{"compound": "orthorhombic HfLuBa₂HO₅", "space_group": "Pmc2₁", "method": "r²SCAN", "ρ [g/cm3]": 7.77, "energy relative to the most stable decomposition products [meV per atom]": 5, "atomization energy per atom [eV atom⁻¹]": 6.29}
{"compound": "hexagonal TaZr₄RbO₂N₄", "space_group": "P6̄m2", "method": "r²SCAN", "ρ [g/cm3]": 7.83, "energy relative to the most stable decomposition products [meV per atom]": 124, "atomization energy per atom [eV atom⁻¹]": 6.71, "DOS(EF) [per eV per atom]": 0.17}
{"compound": "cubic FeMnTaSi", "space_group": "F4̄3m", "method": "r²SCAN", "ρ [g/cm3]": 10.92, "energy relative to the most stable decomposition products [meV per atom]": 126, "atomization energy per atom [eV atom⁻¹]": 5.44}
{"compound": "hexagonal Sn₂Nb₂C", "space_group": "P6₃/mmc", "method": "r²SCAN", "ρ [g/cm3]": 8.02, "atomization energy per atom [eV atom⁻¹]": 5.73, "DOS(EF) [per eV per atom]": 0.372}
{"compound": "Ag6NbP5N12", "space_group": "Pc", "method": "r2SCANh", "ρ [g/cm3]": 6.34}
{"compound": "orthorhombic WCu₂Te₂Se₂", "space_group": "Fmm2", "method": "r²SCAN", "ρ [g/cm3]": 6.34, "energy relative to the most stable decomposition products [meV per atom]": 69, "atomization energy per atom [eV atom⁻¹]": 3.87}
{"compound": "monoclinic Al₄GaTi₂Ge", "space_group": "C2/m", "method": "GGA-PBEsol", "ρ [g/cm3]": 4.66, "energy relative to the most stable decomposition products [meV per atom]": -8, "DOS(EF) [per eV per atom]": 0.28}
{"compound": "tetragonal ordered MoGe₀.₅Si₁.₅", "space_group": "P4mm", "method": "r²SCAN", "ρ [g/cm3]": 7.01, "energy relative to the most stable decomposition products [meV per atom]": 33, "atomization energy per atom [eV atom⁻¹]": 5.21, "DOS(EF) [per eV per atom]": 0.07}
{"compound": "orthorhombic CuCs₂P", "space_group": "Cmcm", "method": "r2SCAN+rVV10", "ρ [g/cm3]": 4.70, "energy relative to the most stable decomposition products [meV per atom]": -31, "atomization energy per atom [eV atom⁻¹]": 2.73}
{"compound": "rhombohedral Bi₄HgAu₆FeSb₁₂", "space_group": "R3̄", "method": "r²SCAN", "ρ [g/cm3]": 9.85, "energy relative to the most stable decomposition products [meV per atom]": 68, "atomization energy per atom [eV atom⁻¹]": 2.70, "DOS(EF) [per eV per atom]": 0.39}
{"compound": "BaAl2As2", "space_group": "P21/c", "method": "r2SCAN+rVV10", "ρ [g/cm3]": 4.39, "energy relative to the most stable decomposition products [meV per atom]": 13, "atomization energy per atom [eV atom⁻¹]": 4.03}
{"compound": "orthorhombic AlBa₂TlS₄", "space_group": "Pnma", "method": "r2SCAN+rVV10", "ρ [g/cm3]": 4.81, "energy relative to the most stable decomposition products [meV per atom]": 13, "atomization energy per atom [eV atom⁻¹]": 4.63}